Compound & Space group & Case & lab value & Method & Remark & Result \\
\hline
BaSr3Cu2As2O2 & Pm & - & - & r²SCAN & - & bulk modulus B0 59 GPa \\
Sr3CaAl8 & P3m1 & Ga substituting for Al (site 1 of 4), 1 in 24 & - & optB88-vdW & - & electronic DOS in a window of about ±0.4 eV centered on the Fermi energy 0.485 states/eV per atom \\
SnSe5 & C2/m & Al substituting for Sn, 1 in 6 & - & PET-OMat-S (machine-learned potential) & doubtful: it includes the strain energy of another functional's geometry & substitutional energy -0.8 eV \\
Sc3Ga(10-10) surface & P6_3/mmc, No. 194 & 10.7 Å thick layer & - & vdW-DF & doubtful: it includes the strain energy of another functional's geometry & E_surf 1.4 J/m² \\
cubic double perovskite Ba2YNbO6(110) surface & - & 5.9 Å thick layer & - & AM05 & doubtful: it includes the strain energy of another functional's geometry & E_surf 1.2 J/m² \\
Y3AuZn2 & P-3m1 & (10-10) surface, 13.0 Å film & - & r²SCAN & - & average nearest-neighbor distance ⟨dNN⟩ 2.983 Å; film thickness measured between the outermost atomic centers 11.56 Å; shortest interatomic distance 2.926 Å \\
HfMoAs(10-10) surface & P-62m, No. 189 & 12.2 Å thick layer & - & r2SCAN+SOC & doubtful: it includes the strain energy of another functional's geometry & E_surf 2.1 J/m² \\
InMnF3(100) surface & Ama2, No. 40 & 6.1 Å thick layer & - & r2SCAN+rVV10 & not the ground state & CBM depth below vacuum 2.7 eV \\
Ga4Al2AsSb5 & Cm & - & - & HSE06 & - & calculated electronic band gap 0.2 eV \\
YCrO3 & Pnma & (001) surface, 5.2 Å film & - & r²SCAN & not the ground state & net spin moment 0.6 μB per atom \\
LiInS2 & Pna21 & neutral In vacancy, 32-atom cell & - & r²SCAN & - & net spin magnetisation per cell 1 μ_B; maximum site-projected spin moment 0.400 μ_B \\
CdIn2O4 & I4_1/amd, No. 141 & Be dopant on an In site (Be_In), sublattice concentration 1/8 & - & PBEsol & - & lattice constant a 6.497 Å; unit cell dimension c 8.997 Å; ⟨dNN⟩ (dopant site, 6-fold coordination) 2.219 Å; volume change per atom -2.251 % \\
Hf2ZnSi & P-1, No. 2 & - & - & BEEF-vdW & - & electronic DOS in a window of about ±0.4 eV centered on the Fermi energy 0.567 states/eV per atom \\
RhMnSe4 & P2/m, No. 10 & - & - & rev-vdW-DF2 & - & net spin moment 0.5 μB per atom \\
Ba4Sn3TeS12 & Pm & - & - & HSE06 & doubtful: it includes the strain energy of another functional's geometry & alloy formation enthalpy from the Pnma parent compounds BaTeS3 and BaSnS3 26.98 meV per atom \\
cubic spinel ZnGa2O4 & - & Pb dopant on a Ga site (Pb_Ga), sublattice concentration 1/8 & - & r²SCAN & - & lattice constant a 8.471 Å; ⟨dNN⟩ (dopant site, 6-fold coordination) 2.258 Å; volume change per atom 5.183 % \\
BaMoF6(11-20) surface & R-3m, No. 166 & 3.7 Å thick layer & - & BEEF-vdW & - & net spin moment 0.2 μB per atom \\
SnSb4Te7 & P-3m1, No. 164 & Ge dopant on a Sb site (Ge_Sb) (site 1 of 2), sublattice concentration 1/12 & - & rVV10 & - & calculated energy separation between the highest filled and lowest empty states 0.000 eV \\
Pt2S2SeTe & Cm & Bi substituting for Pt (next to 1 S, 2 Se and 3 Te), 1 in 12 & - & HSE06 & - & electronic DOS in a window of about ±0.4 eV centered on the Fermi energy 0.133 states/eV per atom \\
H3CdSI3 & P1, No. 1 & two-dimensional structure, 2-layer stack & - & r2SCAN+D3(BJ) & - & electron effective mass m* 0.42 m₀ \\
geikielite (MgTiO3) & R-3 & Mn substituting for Mg, 1 in 8 & - & PBEsol & - & net spin magnetisation per cell 5 μ_B; maximum site-projected spin moment 4.005 μ_B \\
Ni2PtF8 & C2/m & (110) surface, 10.8 Å film & - & HISS & not the ground state & net spin moment 0.4 μB per atom \\
Ga3Al2As5 & Cm, No. 8 & - & Al0.40Ga0.60As (alloy, F-43m): band gap 1.92 eV (film, 296 K, band-edge photoluminescence peak energy, composition by AES) & PBEsol+D3(BJ) & - & calculated widest DOS gap near the Fermi level EF 0.996 eV; calculated energy separation between the highest filled and lowest empty states 0.996 eV \\
Sn3Ge3Si2 & R3m, No. 160 & neutral Si vacancy (V_Si) (site 2 of 2), 32-site supercell, all Δμ = 0 relative to the elemental phases & - & PBEsol & doubtful: a label or description may not fit the structure that was computed & E_form 0.6 eV \\
NaInGe & F-43m & neutral In vacancy, 24-atom cell, from the pure elements & - & PBEsol & - & E_form 2.1 eV \\
SrYCuSe3 & Cmcm & - & - & r²SCAN & - & lattice constant a 4.087 Å; lattice parameter b 13.55 Å; unit cell dimension c 10.62 Å \\
YNi2Cu4 & I4/mmm & - & - & HSE06 & - & calculated electronic band gap 0.0 eV \\
Zr3AlSe & Cmcm, No. 63 & - & - & r²SCAN & - & Debye temperature from elastic constants 367.7 K \\
Sr2Ag4Te3S & Amm2, No. 38 & - & - & BEEF-vdW & - & electron effective mass m* 0.12 m₀ \\
MnB & Cmcm, No. 63 & Co dopant on a Mn site (Co_Mn), sublattice concentration 1/12 & - & HSE06 & - & electronic DOS in a window of about ±0.4 eV centered on the Fermi energy 0.256 states/eV per atom; spin polarization near EF -23.78 %; net spin magnetisation per cell 33.16 μ_B; maximum site-projected spin moment 3.231 μ_B \\
Mg4Rh2SnGe(11-20) surface & P-6m2, No. 187 & 6.6 Å thick layer & - & HSE06 & - & calculated electronic band gap 0.0 eV \\
InAl5As6 & R3, No. 146 & neutral As vacancy (V_As) (site 3 of 4), 24 atoms per supercell & - & TPSSh & doubtful & calculated widest DOS gap near the Fermi level EF 0.671 eV; net spin magnetisation per cell 1 μ_B \\